HSE predicts that O_i near the a-Al$_{2}$O$_{3}$/a-SiO$_{2}$ interface (2.0 Å from interface 1 in a-Al$_{2}$O$_{3}$, bonded to 3 Al for q = +2 and to 4 Al for q = -2) (remark: one site in one model; a metastable level; the glass itself may hold the carrier; includes a wider rearrangement of the stack; not converged with the cell's size; an unsure charge correction; this method missed its lab check) has a trap energy E$_{T}$ − E$_{V}$ for the -1/-2 transition, with respect to the a-Al$_{2}$O$_{3}$ valence band of 0.76 eV, a (-1/-2) charge transition level below the CBM of amorphous Al$_{2}$O$_{3}$ of 4.68 eV, a trap energy E$_{T}$ − E$_{V}$ for the -1/-2 transition, with respect to the a-SiO$_{2}$ valence band of 1.28 eV and a (-1/-2) charge transition level below the CBM of amorphous SiO$_{2}$ of 6.19 eV.